Q: What does r²SCAN give for crystalline ZnSe (F-43m) containing 6.25 I_Se impurities per hundred Se sites (1.4×10²¹ cm⁻³) (periodic impurity array (q = 0), undoped r2SCAN latt. params., site sym. -43m) (remark: not checked against measurements)?
A: The mean NN distance d$_{NN}$ of I is 2.791 Å, the I off-centering distance is 0.00 Å and the mean nearest-neighbour distance at the substitution site in the pristine host is 2.454 Å.